B3LYP-D4/C-PCM with no outer waters run on aqueous [Fe(H3SiO4)(H2O)5]⁺, octahedral, quintet, ligand bound by 1 O, protonated at O ×3; ligand, in any protonation state: silicate finished: O-H bond length of the most positive H = 0.971 Å, zero-point energy = 444.5 kJ/mol, coordination number of Fe = 6
B3LYP-D4/C-PCM with no outer waters run on [ScF(H2O)5]²⁺ in aqueous solution, singlet with an octahedral ligand arrangement finished: O-H bond length of the most positive H = 0.971 Å, zero-point energy = 318.2 kJ/mol, coordination number of Sc = 6
B3LYP-D4/C-PCM with no outer waters run on [CeF4(H2O)2]⁻ anion in water, distorted octahedral geometry, doublet spin state finished: O-H bond length of the most positive H = 0.970 Å, zero-point energy = 134.6 kJ/mol, coordination number of Ce = 6
B3LYP-D4/C-PCM with no outer waters run on [Hf(OH)2(H2O)6]²⁺ in aqueous solution, triangular dodecahedron, spin multiplicity 1 finished: O-H bond length of the most positive H = 0.971 Å, zero-point energy = 460.3 kJ/mol, coordination number of Hf = 8
B3LYP-D4/C-PCM with no outer waters run on [Cu(CH2N5)(OH)]⁻ anion in water, linear, singlet, ligand bound by 1 ring N; ligand, in any protonation state: 5-aminotetrazolate finished: O-H bond length of the most positive H = 0.968 Å, zero-point energy = 170.1 kJ/mol, coordination number of Cu = 2
B3LYP-D4/C-PCM with no outer waters run on aqueous [WO(HO2)(O2)2(H2O)]⁻, distorted pentagonal bipyramidal, singlet, ligand bound by 5 O, protonated at O; ligand, in any protonation state: peroxide (remark: a structure keeps a stray imaginary mode) finished: O-H bond length of the most positive H = 0.971 Å, zero-point energy = 146.3 kJ/mol, coordination number of W = 7
B3LYP-D4/C-PCM with no outer waters run on aqueous [Pb(OH)3]⁻, distorted trigonal pyramidal, singlet finished: O-H bond length of the most positive H = 0.970 Å, zero-point energy = 90.2 kJ/mol, harmonic wavenumber of the symmetric stretch of the bonds to Pb = 368 cm-1, coordination number of Pb = 3
B3LYP-D4/C-PCM with no outer waters run on [Ni(C4H4O5)(H2O)5] in aqueous solution, octahedral, triplet, ligand bound by 1 carboxyl O, protonated at alcohol O; ligand, in any protonation state: L-malate finished: O-H bond length of the most positive H = 0.971 Å, zero-point energy = 557.6 kJ/mol, coordination number of Ni = 6
B3LYP-D4/C-PCM with no outer waters run on [Au(C2O4)(H2O)]⁻ anion in water, linear, singlet, ligand bound by 1 carboxyl O; ligand, in any protonation state: oxalate finished: O-H bond length of the most positive H = 0.974 Å, zero-point energy = 131.5 kJ/mol, coordination number of Au = 2
B3LYP-D4/C-PCM with no outer waters run on aqueous-phase [CoBr(H2O)5]+, octahedral, S = 3/2 finished: O-H bond length of the most positive H = 0.971 Å, zero-point energy = 324.0 kJ/mol, coordination number of Co = 6
B3LYP-D4/C-PCM with no outer waters run on aqueous [Sn(OH)5(H2O)]⁻, octahedral, singlet finished: O-H bond length of the most positive H = 0.972 Å, zero-point energy = 230.0 kJ/mol, coordination number of Sn = 6
B3LYP-D4/C-PCM with no outer waters run on [NbF5(H2O)2] in aqueous solution, pentagonal dipyramidal, spin singlet finished: O-H bond length of the most positive H = 0.973 Å, zero-point energy = 158.7 kJ/mol, coordination number of Nb = 7
B3LYP-D4/C-PCM with no outer waters run on aqueous [Al(SO4)(H2O)5]⁺, octahedral, singlet, ligand bound by 1 sulfuryl O; ligand, in any protonation state: sulfate finished: O-H bond length of the most positive H = 0.973 Å, zero-point energy = 382.3 kJ/mol, coordination number of Al = 6
B3LYP-D4/C-PCM with no outer waters run on [Sn(C3H4N2)(H2O)3]²⁺ in aqueous solution, distorted seesaw, singlet, ligand bound by 1 ring N, protonated at ring N; ligand, in any protonation state: pyrazole finished: O-H bond length of the most positive H = 0.974 Å, zero-point energy = 382.9 kJ/mol, coordination number of Sn = 4
B3LYP-D4/C-PCM with no outer waters run on [WO(OH)(H2O)4]²⁺ in aqueous solution, distorted octahedral geometry, doublet spin state finished: O-H bond length of the most positive H = 0.975 Å, zero-point energy = 303.7 kJ/mol, coordination number of W = 6
B3LYP-D4/C-PCM with no outer waters run on [Ni(C3H4N2)2(H2O)4]²⁺ in aqueous solution, octahedral, triplet, ligand bound by 2 ring N, protonated at ring N ×2; ligand, in any protonation state: pyrazole finished: O-H bond length of the most positive H = 0.971 Å, zero-point energy = 645.6 kJ/mol, coordination number of Ni = 6